Calculations on CH2C(O)CC(C)O* dissociation into CH2C(C)O* and CCO* on Mo(110) with RPBE//rev-vdW-DF2 yield a forward activation barrier from the adsorbed reactant of 0.30 eV.

Calculations on *CH3N(CH2)CH3 → *CH3N(CH)CH3 + *H on the Al/Rh-terminated RhAl(110) facet with optB88-vdW//rev-vdW-DF2 (remark: the same calculation in rev-vdW-DF2 missed its lab check) yield a forward activation barrier from the adsorbed reactant of 0.80 eV.

Calculations on the elementary step *SiI2N(C(CH3)(NCH(CH3)2))(CH(CH3)2) → *iPr-amd + *SiI2 on δ-Ni2Si(100) (Ni-terminated, axes b < a < c) (iPr-amd: N,N'-diisopropylacetamidinate) with optB88-vdW//rev-vdW-DF2 (remark: the same calculation in rev-vdW-DF2 missed its lab check) yield a forward activation barrier from the adsorbed reactant of 0.46 eV.

With r²SCAN+rVV10//rev-vdW-DF2, we obtain for the reaction BF2* → BF* + F* on Ru(0001) (remark: the same calculation in rev-vdW-DF2 missed its lab check) a forward activation barrier from the adsorbed reactant of 0.74 eV.

With RPBE//rev-vdW-DF2, we obtain for the reaction (Cp)* → cyclo[CCHCHCHCH]* + H* on Ni(111) a forward activation barrier from the adsorbed reactant of 1.28 eV.

Calculations on *CH3CHCH → *CH3CCH + *H on the Co/Si-terminated CoSi(100) facet with rev-vdW-DF2 (remark: this method missed its lab check; a much lower path may exist) yield a forward activation barrier from the adsorbed reactant of 1.35 eV.

Calculations on the reaction Cu(acac)2* → Cu(CH3C(O)CHC(CH2)O)(acac)* + H* on Al-terminated θ-CuAl2(001) precovered with 5.5 C2H5 per nm² (1.83 nm² cell, acac: acetylacetonate) with optB88-vdW//rev-vdW-DF2 (remark: the same calculation in rev-vdW-DF2 missed its lab check on clean surfaces' barriers; the surface itself rearranges; it may split as it lands; the layer rearranges into a higher form than its reference, and a lower one may exist) yield a forward activation barrier from the adsorbed reactant of 1.11 eV.

Calculations on the reaction Ir(acac)3* → Ir(CH3C(O)CHC(CH2)O)(acac)2* + H* on Si-terminated IrSi(011) (axes b < a < c) (acac: acetylacetonate) with optB88-vdW//rev-vdW-DF2 (remark: the same calculation in rev-vdW-DF2 missed its lab check; the barrier may be too low, as DFT didn't follow the whole path) yield a forward activation barrier from the adsorbed reactant of 1.31 eV and a transition-state level on the energy profile, with the gas-phase reactant as zero of -0.80 eV.

With optB88-vdW//rev-vdW-DF2, we obtain for Pt(CH2CHCH2)(CH2CCH2)* dissociation into Pt(CH2CHCH2)* and CH2CCH2* on Pt(111) (remark: the same calculation in rev-vdW-DF2 missed its lab check; the saddle has no imaginary mode on a rigid slab) a forward activation barrier from the adsorbed reactant of 0.37 eV.

With r²SCAN+rVV10//rev-vdW-DF2, we obtain for H atom transfer from adsorbed AlH2 to the Al-terminated Al3Ta(110) surface, leaving AlH* (remark: the same calculation in rev-vdW-DF2 missed its lab check; the saddle has no imaginary mode on a rigid slab; the top lies below the separated reactants or products) a forward activation barrier from the adsorbed reactant of 0.48 eV.

Calculations on Al(CH3CH(CH2)CH3)Cl2* → AlCl2* + CH3CH(CH2)CH3* over the Al/Ni-terminated NiAl (110) surface with rev-vdW-DF2 (remark: this method missed its lab check) yield a forward activation barrier from the adsorbed reactant of 0.74 eV and a transition-state level on the energy profile, with the gas-phase reactant as zero of -1.04 eV.

Calculations on the reaction SiF4* → SiF3* + F* on Ir(111) with optB88-vdW//rev-vdW-DF2 (remark: the same calculation in rev-vdW-DF2 missed its lab check) yield a forward activation barrier from the adsorbed reactant of 1.00 eV and a transition-state level on the energy profile, with the gas-phase reactant as zero of 0.70 eV.

Calculations on the splitting of adsorbed Al(CH3CH(CH2)CH3)2F into surface-bound Al(CH3CH(CH2)CH3)2 and one fluorine adatom on the aluminum-terminated (110) face of Al3Ti with rev-vdW-DF2 (remark: this method missed its lab check; only an estimate, as no saddle converged) yield a forward activation barrier from the adsorbed reactant of 0.51 eV and a transition-state level on the energy profile, with the gas-phase reactant as zero of -1.08 eV.

With optB88-vdW//rev-vdW-DF2, we obtain for the reaction cyclo[C(CHCH2)CHCHCHCH]* → cyclo[C(CHCH)CHCHCHCH]* + H* on Rh(111) (remark: the same calculation in rev-vdW-DF2 missed its lab check) a forward activation barrier from the adsorbed reactant of 0.64 eV.

With rev-vdW-DF2, we obtain for the reaction SiH2Cl* → SiH2* + Cl* on Si-terminated C54-TiSi2(111) (remark: this method missed its lab check) a forward activation barrier from the adsorbed reactant of 0.13 eV.

Calculations on the reaction Al(N(CH3)2)Br2* → Al(N(CH3)2)Br* + Br* on Al-terminated γ-TiAl(110) with RPBE//rev-vdW-DF2 yield a forward activation barrier from the adsorbed reactant of 0.14 eV and a transition-state level on the energy profile, with the gas-phase reactant as zero of -1.21 eV.

Calculations on the reaction cyclo[C(CH2CH3)CH2CH2CHCH]* → EtCpH* + H* on Ni/Si-terminated NiSi(111) (EtCpH: 1-ethylcyclopentadiene) with RPBE//rev-vdW-DF2 yield a forward activation barrier from the adsorbed reactant of 1.41 eV.

With r²SCAN+rVV10//rev-vdW-DF2, we obtain for the reaction Mo((CH3)3CN)2(N(CH3)2)(NH3)* → Mo((CH3)3CN)2(N(CH3)2)(NH2)* + H* on Mo/N-terminated β-Mo2N(001) (remark: the same calculation in rev-vdW-DF2 missed its lab check; the program warned about an electronic state; only an estimate, as no saddle converged) a forward activation barrier from the adsorbed reactant of 0.52 eV.

Calculations on the dissociation of adsorbed CH2CHCH2O into adsorbed CHCHCH2O and H on Co(0001) with rev-vdW-DF2 (remark: this method missed its lab check) yield a forward activation barrier from the adsorbed reactant of 0.56 eV.

With rev-vdW-DF2, we obtain for the reaction Mo(N(CH3)2)4* → Mo(N(CH3)2)3* + N(CH3)2* on Si-terminated tetragonal MoSi2(112) precovered with 6.1 Cl per nm² (supercell area of 1.65 nm²) (remark: this method missed its lab check on clean surfaces' barriers; the surface itself rearranges; includes a transfer of charge that depends on the cell, and is probably overstated; the layer rearranges into a higher form than its reference, and a lower one may exist; the search may have missed a lower arrangement of the layer; may include a further rebuilding of the surface) a forward activation barrier from the adsorbed reactant of 1.87 eV.

Calculations on the surface step RhH* -> Rh* + H* on MnP-type RhSi (011), Si-terminated, in the b < a < c axis setting with r²SCAN+rVV10//rev-vdW-DF2 (remark: the same calculation in rev-vdW-DF2 missed its lab check) yield a forward activation barrier from the adsorbed reactant of 0.74 eV.

Calculations on BHN(CH3)2* dissociation into N(CH3)2* and BH* on W(110) with optB88-vdW//rev-vdW-DF2 (remark: the same calculation in rev-vdW-DF2 missed its lab check) yield a forward activation barrier from the adsorbed reactant of 1.23 eV.

Calculations on Al(CH3CH(CH2)CH3)(CH2CHCH2)* → Al(CH2CHCH2)* + CH3CH(CH2)CH3* over the Al/Co-terminated CoAl (110) surface with RPBE//rev-vdW-DF2 yield a forward activation barrier from the adsorbed reactant of 1.51 eV.

Calculations on H2(a) → 2 H(a), HfN(100), Hf/N termination with RPBE//rev-vdW-DF2 (remark: the program warned about an electronic state) yield a forward activation barrier from the adsorbed reactant of 0.58 eV and a transition-state level on the energy profile, with the gas-phase reactant as zero of 0.63 eV.